First-principles data

According to vdW-DF2, Mo2S3Te (space group #156) (biaxially strained by -1.5% in the (0001) plane) has a hole conductivity effective mass (directional harmonic mean) of 1.286 mₑ.

According to PBEsol, BaSrZr2O6 (space group Pmm2) (remark: doubtful) has a hole conductivity effective mass (directional harmonic mean) of 1.317 mₑ.

At the PBE+D3(BJ) level, LiYPCl (space group R3m) (+0.75% biaxial strain in the (0001) plane) shows a hole conductivity effective mass (directional harmonic mean) of 1.750 mₑ, an E_strain of 0.623 meV/atom and an average in-plane normal stress (+ tensile, − compressive) of 0.829 GPa.

According to PBEsol, CdGa2O4 (space group #9) has a hole conductivity effective mass (directional harmonic mean) of 0.852 mₑ.

At the LDA level, ZnSnSeTe (space group #160) (remark: doubtful: the gap is so narrow that the bands may be inverted) shows a hole conductivity effective mass (directional harmonic mean) of 0.450 mₑ.

According to optB88-vdW, ScInN2 (space group #166) (-1.5% uniaxial deformation along [0001]) (remark: doubtful) has a hole conductivity effective mass (directional harmonic mean) of 0.639 mₑ.

According to LDA, AlB7N8 (space group #8) (4 GPa) (remark: doubtful) has a hole conductivity effective mass (directional harmonic mean) of 1.083 mₑ.

According to PBEsol, BaPbZrHfO6 (space group #25) (cell parameters taken from BaPbZrTiO6) has a hole conductivity effective mass (directional harmonic mean) of 0.539 mₑ.

At the PBEsol level, Mg2STe (space group #156) shows a hole conductivity effective mass (directional harmonic mean) of 0.478 mₑ.

According to PBE, c-Na3SbS4 (1 GPa) has a hole conductivity effective mass (directional harmonic mean) of 0.949 mₑ.

According to SCAN, ScNbO4 (space group #65) (shear strain of +2.4% between the [100] and [001] directions) has a hole conductivity effective mass (directional harmonic mean) of 2.030 mₑ, an E_strain of 2.884 meV/atom and a σ_shear of 3.253 GPa.

At the r²SCAN level, Pb2ZnO3 (space group C2/m) (on the lattice of Sn2ZnO3) shows a hole conductivity effective mass (directional harmonic mean) of 0.913 mₑ.

According to PBE+D3(BJ), Sn3ZnO4 (space group #25) has a hole conductivity effective mass (directional harmonic mean) of 0.663 mₑ, a Hill-averaged shear modulus GH of 18.85 GPa, a Hill Young's modulus EH of 46.94 GPa and a Hill-averaged Poisson ratio of 0.245.

According to PBEsol, Mg3Hg3S4Se2 (space group Cm) has a hole conductivity effective mass (directional harmonic mean) of 0.476 mₑ.

At the AM05 level, cubic CsGeBr3 (space group #221) shows a hole conductivity effective mass (directional harmonic mean) of 0.048 mₑ, a Hill-averaged shear modulus GH of 13.62 GPa, a Hill Young's modulus EH of 34.27 GPa, a single-crystal elastic constant C11 of 50.69 GPa and a single-crystal elastic constant C12 of 9.99 GPa.

At the PBEsol level, a 2D sheet of CuInP2Se6 (uniaxial Δa/a0 = +1%, with a the shortest lattice vector) (remark: doubtful) shows a hole conductivity effective mass (directional harmonic mean) of 0.511 mₑ.

At the PBE level, Pb2ZrHfO6 (space group Fm-3m) (remark: doubtful) shows a hole conductivity effective mass (directional harmonic mean) of 1.651 mₑ.

At the PBEsol level, LiBrF6 (space group #148) (remark: doubtful) shows a hole conductivity effective mass (directional harmonic mean) of 6.438 mₑ.

According to LDA, layered Li2MnO3 (+0.8% uniaxial deformation along [010]) (remark: doubtful) has a hole conductivity effective mass (directional harmonic mean) of 3.116 mₑ.

According to PW91+U, Li4ZrTiSi2O10 (space group #99) (biaxially strained by -1.2% in the (001) plane) has a hole conductivity effective mass (directional harmonic mean) of 1.590 mₑ.

According to GLLB-SC, Cs2TeSe2 (space group #36) has a hole conductivity effective mass (directional harmonic mean) of 2.302 mₑ.

According to r²SCAN, B4AlNAs4 (space group #160) has a hole conductivity effective mass (directional harmonic mean) of 0.303 mₑ.

According to revTPSS, cubic SrTiO3 has a hole conductivity effective mass (directional harmonic mean) of 1.121 mₑ.

At the PBEsol level, Al2ZrO5 (space group Cmcm) (+2% biaxial strain in the (001) plane) shows a hole conductivity effective mass (directional harmonic mean) of 1.097 mₑ, an E_strain of 8.234 meV/atom and an average in-plane normal stress (+ tensile, − compressive) of 5.859 GPa.

According to PBE, Pb2WTeO8 (space group #82) has a hole conductivity effective mass (directional harmonic mean) of 1.507 mₑ.

According to PBE, In2GaAlO6 (space group #187) (shear strain of +3% between the [0001] and [11-20] directions) (remark: doubtful) has a hole conductivity effective mass (directional harmonic mean) of 1.862 mₑ.

At the r²SCAN level, defect chalcopyrite ZnGa2S4 (space group I-4) (+1% uniaxial strain along [100]) shows a hole conductivity effective mass (directional harmonic mean) of 0.492 mₑ, an E_strain of 0.278 meV/atom and a σ (uniaxial, tension positive) of 0.502 GPa.

According to PBEsol, Sr2TeSeO6 (space group Pm) has a hole conductivity effective mass (directional harmonic mean) of 0.833 mₑ.

According to PBE, CsGeBrCl2 (space group P4/mmm) has a hole conductivity effective mass (directional harmonic mean) of 0.096 mₑ.

At the PBE+U level, Mg4ZrSnO8 (space group #216) (remark: doubtful) shows a hole conductivity effective mass (directional harmonic mean) of 1.127 mₑ.

According to mBJ, YScAl2O6 (space group #164) has a hole conductivity effective mass (directional harmonic mean) of 1.415 mₑ.

At the PBE+D3(BJ) level, HfSnCl8 (space group #3) (ε = -4.5% along [100], all other strain components zero) (remark: doubtful) shows a hole conductivity effective mass (directional harmonic mean) of 1.623 mₑ.